{"compound": "dissociation of adsorbed cyclo[CH(O)CH2CH2CHCHCH] into cyclo[CCHCH(O)CH2CH2CH]* and H* on Ru(0001)", "method": "r²SCAN+rVV10//rev-vdW-DF2", "remark": "the same calculation in rev-vdW-DF2 missed its lab check", "activation barrier from the adsorbed reactant [eV]": 0.56}
{"compound": "an isolated pair of neutral Be and Au atoms", "system": "lowest electronic state found, relative to the separate atoms", "method": "scalar-relativistic ωB97M-V", "remark": "not checked against measurements", "interaction energy (0.45 Å apart) [eV]": 702.1, "interaction energy (0.5 Å apart) [eV]": 515.6, "interaction energy (0.6 Å apart) [eV]": 294.9, "interaction energy (0.7 Å apart) [eV]": 177.3, "interaction energy (0.8 Å apart) [eV]": 109.0, "interaction energy (0.9 Å apart) [eV]": 66.56}
{"compound": "(111) superlattice composed of the perovskites SrTiO3 and BaTiO3", "system": "periodic 1/3 stack of cation planes, vanishing stress tensor, sp. gr. R3m", "method": "DD-PBE0 on r²SCAN+rVV10 geometries", "remark": "not checked against measurements", "calculated band gap [eV]": 3.71}
{"compound": "clean Si(001)-(2×1)", "system": "reaction Si3H8(g) → Si3H7* + H* (dissociative adsorption) at neighbouring atoms of two dimers in one row (bare Si and bare Si), A = 2.36 nm² per surface cell", "method": "r²SCAN+rVV10", "remark": "this method missed its lab check on barriers; other bonds change too", "reverse barrier [eV]": 3.35}
{"compound": "the reaction CH2CH* + O* → CH2C* + OH* on Ni(111)", "method": "harmonic transition-state theory on rev-vdW-DF2", "remark": "this method missed its lab check on barriers", "log10 of the forward rate constant in s⁻¹ (200 °C, per site at unit coverages)": 2.9, "log10 of the forward rate constant in s⁻¹ (300 °C, per site at unit coverages)": 4.7, "log10 of the forward rate constant in s⁻¹ (400 °C, per site at unit coverages)": 6.0, "log10 of the backward rate constant in s⁻¹ (300 °C, per site at unit coverages)": 3.5}
{"compound": "InP", "space_group": "F-43m", "system": "ordered Sc-for-In substitution (1 per 8 In sites), modeled as electrically neutral In7ScP8 in a F-43m cell", "method": "RPBE", "mean lattice constant a (of the host's cell) [Å]": 6.016}
{"compound": "3C-SiC", "system": "Zr at the C position, charge q = 0, off-site relaxation of Zr, quasi-interstitial beside the vacant site", "method": "r²SCAN + T-matrix and Boltzmann transport", "remark": "this method missed its lab check; may not be converged in the phonon mesh", "threshold defect concentration (lowering the lattice thermal conductivity at 300 K by 10%) [cm⁻³]": 1.6e+18, "threshold defect concentration (lowering the lattice thermal conductivity at 300 K by 50%) [cm⁻³]": 2.6e+19}
{"compound": "TiN(111), with a full layer of F in the places of the next N", "system": "surface Ti atom (bonded to 6 N; 3.6 Å below the surface's top heavy atom; one of 12 alike)", "method": "RPBE ΔSCF on r²SCAN+rVV10 geometries", "remark": "its lab check passed, but had no case like this; an idealized termination", "core-level Ti 2p3/2 binding-energy shift (relative to the substrate's own line) [eV]": -0.04}
{"compound": "the 180° domain wall on (10-10) in wurtzite CuBr", "system": "the zigzag inversion boundary IDB*", "method": "r²SCAN+rVV10", "remark": "this method missed its lab check", "expansion across the wall [pm]": -22}
{"compound": "strontium-doped ZrO2 in the polar Pca2_1 phase, Sr on 3.12% of cation sites with compensating V_O on 1.56% of O sites", "system": "(001) film, biaxial strain ε = -2%, one Zr31SrO63 quasirandom cell, lowest-lying unconstrained +P to −P path found, 32 f.u.", "method": "DFT-PBEsol", "remark": "not checked against measurements; the path passes a structure below both polar states", "switching barrier [meV per formula unit]": 24.4}
{"compound": "polar dissociation of an isolated ZrF4(C2H4) molecule to ZrF4⁻ and C2H4⁺ by electron impact", "method": "B2GP-PLYP-D3(BJ)//ωB97X-D3(BJ)", "remark": "not checked against measurements", "thermochemical threshold energy at 0 K [eV]": 10.07}
{"compound": "amorphous SiO2 with 4.1 OH per nm²", "system": "reaction O-[C3H9Si]* + HfCp2Cl2 → O-Hf(C5H5)2Cl* + [C3H9Si]Cl (HfCp2Cl2 = dichlorobis(cyclopentadienyl)hafnium) at a full inhibitor layer of (dimethylamino)trimethylsilane (bound by SiMe3(NMe2) + H* → SiC3H9* + C2H7N; 2.8 per nm²), 1.45 nm² cell, gas at 10 Pa", "method": "transition-state theory on ωB97M-V//r²SCAN+rVV10", "remark": "not checked against measurements; a higher saddle may lie on the way; one patch of a glass that a learned potential made; the slab has a lower form; with estimated vibrations", "Arrhenius activation energy of the reaction from the adsorbed state (250 °C) [eV]": 2.46, "log10 of the rate constant of the reaction from the adsorbed state in s⁻¹ (250 °C)": -13.1, "log10 of the reverse rate constant in s⁻¹ (250 °C)": -5.0, "log10 of the reaction probability per collision (250 °C)": -24.5}